Calculated properties

At the v2-sregTM level, a (100) film of Sc2 Sn1 Zn2 (≈10-Å-thick layer with the outermost Sc substituted by Hf, indices in the ordered crystal's lattice basis) shows a work function φ of 4.03 eV.